Calculated properties

- Ag4AuIn (C2/m, no. 12): r2SCAN formation energy per atom -0.1 eV per atom
- SrAg2Al (R-3m, no. 166): r2SCAN formation energy per atom -0.3 eV per atom